Simulation summary

According to LC-ωPBE-D3(BJ)/SMD//B3LYP-D4, Si–Si cleavage through NH3-assisted water attack on Si(SiH3)2F-SiH3 (a molecular model of silicon) in aqueous solution (explicit solvation by 3 further H2O, 1 mol dm⁻³ etchant, associative mechanism as an alternative to the lowest route found) (remark: this method missed its lab check) has a Gibbs free energy of activation ΔG‡ at 25 °C for the greatest climb from the reactants or any previously reached minimum of 70.3 kJ mol⁻¹. According to r2SCAN+rVV10, the reaction N-H* + N-Sn(NMe2)3* → (N)2Sn(NMe2)2* + HNMe2 (later ligand exchange; following N-H* + Sn(NMe2)4 → N-Sn(NMe2)3* + HNMe2; the grafted Sn is bonded to one NH of the surface) on β-Si3N4(0001) with respective NH2 and NH surface densities of 6.0 and 6.0 nm⁻² (1.50 nm² supercell) (remark: not checked against measurements) has a ΔEr (to separated products, best site found) of 0.41 eV. At the PBEsol level, the band of the antisymmetric Mo-Cl stretch of Cl bonded to Mo (one mode per cell) at the reacting site after the step O-MoCl4* + AlMe3 → O-MoMeCl3* + AlMe2Cl (earlier: MoCl5 binds at O-H and loses Cl as HCl) on (101)-oriented alpha-cristobalite SiO2 with 4.9 Q3 Si-OH surface sites per nm² (cell area 1.6 nm²) (remark: such values missed their lab check in r2SCAN+rVV10; the product may have lower forms; less sure, as it couples to atoms that were held) shows a harmonic wavenumber of 383 cm⁻¹. According to rev-vdW-DF2, Ni substituting for one Si atom at a depth of 5.1 Å in Si/Ti-terminated Ti5Si3(0001) has a vertical position of Ni above the clean surface's outermost atoms of -5.10 Å, an off-site displacement of Ni of 0.04 Å, a nearest Ni–Ti separation of 2.56 Å, a nearest Ni–Si separation of 2.88 Å, an AIM atomic charge q_Ni of -1.48 e and a maximum atomic displacement d_max in the host of 0.08 Å. According to ωB97X-D3(BJ), gaseous Hf(NMe2)3(OAc) (name: (acetato)tris(dimethylamido)hafnium) has a minimum bond angle θ(N–Hf–O) of 86 deg, a largest N–Hf–O bond angle of 144 deg and an O–Hf–O angle of 58 deg. At the PBEsol on HSE06 geometries level, Be on Al's site next to a vacancy of N in wurtzite AlN (P63mc) (charge -1, spin 1/2, about Cs symmetry, nucleus: Al with 3 N at 1.92 to 1.96 Å, 2.98 Å from the atom with the most spin, mean of 2 alike) shows a Voronoi atomic spin population ρ of 0.149 electrons. According to harmonic transition-state theory on RPBE//rev-vdW-DF2, the reaction CH3OH* → CH2OH* + H* on Ru(10-15) precovered with 1.2 chd per nm² (1.69 nm² cell, chd: 1,3-cyclohexadiene) has a log10 of the forward rate constant in s⁻¹ at 200 °C of 4.1, a log10 of the forward rate constant in s⁻¹ at 300 °C of 5.5, a log10 of the forward rate constant in s⁻¹ at 400 °C of 6.4 and a log10 kb (s⁻¹ per site, unit coverages) at 300 °C of 3.3. According to HSE06, a Li_Ga-N_O pair in monoclinic gallium oxide (q = 0, S = 1/2, O site (3 Ga neighbors, d_avg = 1.91 Å) and Ga site (6 O neighbors, d_avg = 2.00 Å), point group ~C1) has an integrated spin density summed over all Ga sites of 0.00 electrons, an integrated spin density summed over all Li sites of 0.00 electrons, an integrated spin density summed over all N sites of 0.72 electrons and an integrated spin density summed over all O sites of 0.28 electrons. At the G0W0@ωB97X-D3(BJ)//ωB97X-D3(BJ) level, gaseous Cu(acac)(N2) (name: (acetylacetonato)(dinitrogen)copper) (remark: not checked against measurements) shows a binding energy of occupied level 1, counted from the highest, with levels of like energy grouped of 8.1 eV, a binding energy of occupied level 2, counted from the highest, with levels of like energy grouped of 8.3 eV, a binding energy of occupied level 3, counted from the highest, with levels of like energy grouped of 9.2 eV, a binding energy of occupied level 4, counted from the highest, with levels of like energy grouped of 9.6 eV, a binding energy of occupied level 5, counted from the highest, with levels of like energy grouped of 9.8 eV and a binding energy of occupied level 6, counted from the highest, with levels of like energy grouped of 10.5 eV. According to r2SCAN, the Cu-O pair (Cu on Co's site and interstitial O) in Co (Fm-3m) (108-site supercell, 3.05 Å apart, sharing 3 host neighbours, O beside 6 Co) has a change in relaxation volume upon pair formation of 0.0 Å³, a greatest distance moved by a host atom of 0.18 Å, a QTAIM atomic charge q(Cu) of -0.15 e, a minimum Cu-Co distance of 2.49 Å, a distance of the copper atom from its nominal lattice position of 0.02 Å and a QTAIM atomic charge q(O) of -1.17 e. According to binary-encounter-Bethe (BEB) theory on G0W0 levels//ωB97X-D3(BJ), gaseous Ru(NMe2)2 (name: bis(dimethylamido)ruthenium) (remark: not checked against measurements) has a maximum total ionisation cross section by electron impact of 26.1 Å² and an E(σ_max) for electron-impact ionization of 70 eV. According to r2SCAN, interstitial H in amorphous In-Si-O with an In/Si atomic ratio of 14/1 (over 18 sampled electron-trap-capable sites, EC − EF = 0 eV) (remark: a learned potential made the glass; not checked against measurements) has a fraction of sites for which q = +1 is the stable charge state of 100 %.